First-principles data

Calculations on a surface In atom (bonded to 3 P, and to Cl of the adsorbate; 0.3 Å below the adsorbate-free surface's top heavy atom) beside reacted Si2Cl6 (split into Cl5Si2 (on P) and Cl (on In)) on clean (110) surface of InP (0.68 nm⁻² coverage) with HSE06 ΔSCF on r2SCAN+rVV10 geometries (remark: its lab check passed, but had no case like this; its calibration, in a metal, may not carry over; other products may be lower) yield an E_B(In 3d5/2) (adsorbate-free surface E_vac = 0, calibrated to one experimental line) of 449.26 eV.

With DD-r2SCAN, we obtain for Fe on Si's site in 3C-SiC [F-43m] (net spin 4 μB at charge 0 and 5 μB at charge -1) (remark: such values missed their lab check) a Franck–Condon shift d_FC in charge state 0, from the geometry of charge state -1 of 0.28 eV, a Huang–Rhys S of the final charge state 0 after a vertical transition at the geometry of charge state -1 of 3.7, an effective vibrational quantum ħΩ at charge 0 along the generalized coordinate Q between charge states 0 and -1 of 65 meV, a Franck–Condon shift d_FC in charge state -1, from the geometry of charge state 0 of 0.30 eV, a Huang–Rhys S of the final charge state -1 after a vertical transition at the geometry of charge state 0 of 3.8 and an effective vibrational quantum ħΩ at charge -1 along the generalized coordinate Q between charge states 0 and -1 of 69 meV.

With TASK, we obtain for V_O near the orthorhombic Hf0.5Zr0.5O2(100)/amorphous Al2O3 interface (interface 2, depth 0.1 Å into a-Al2O3, CN(Al) = 2, CN(Hf) = 1, CN(Zr) = 1) (remark: one site in one model; a metastable level in HSE06; the same calculation in HSE06 missed its lab check) an E_t − E_V (+1/0, o-Hf0.5Zr0.5O2) of 3.90 eV.

Calculations on a freestanding (001)-oriented monoclinic Hf0.5Zr0.5O2 (P21/c) thin film with a thickness of 6 cation layers (Hf/Zr planar ordering, 2×1 surface supercell, bare, 1 Be_Hf and 1 V_O per 53 Å² cell, dopants in the central layers) with r2SCAN on r2SCAN+rVV10 geometries (remark: not checked against measurements; its sign can depend on which middle layer the dopants took) yield a vacuum-level shift on doping at the face where the level was initially higher minus that at the face where it was initially lower of 0.32 eV.